Computed values

formula  symmetry  case  theory  remark  ionization potential (IP) [eV]
(11-20) rhombohedral Au1 Ga1 S2 surface  R-3m, #166  film 3.6 angstroms in thickness  optB88-vdW  -  6.4
(10-11) rhombohedral Ba1 Bi1 Br1 Ca1 surface  R-3m, #166  film 13.5 angstroms in thickness  PBEsol  -  3.7
(100) tetragonal Li2 Se4 Sn1 Sr1 surface  I-42m, #121  film 10.5 angstroms in thickness  PBEsol+D3(BJ)  -  6.1
Cd6S5Te  C2  (100) surface, 12.6 Å film  WC  -  5.6
(110) full-Heusler Ba2AuSb surface  -  film 8.6 angstroms in thickness  HISS  -  3.4
(100) tetragonal Hg5 S2 Te3 surface  I-4m2, #119  film 4.4 angstroms in thickness  HSE06  doubtful: the cells may differ in a second way, such as a distortion that only some of them made, so their differences needn't come from the stated change  5.5
(100) double perovskite Sr2IrCuO6 surface  -  film 5.3 angstroms in thickness  PBEsol+SOC  not the ground state  4.9
tetragonal germanium ditelluride (GeTe2)  I-42d, #122  (110) surface, film 8.3 angstroms in thickness  HSE06  -  4.5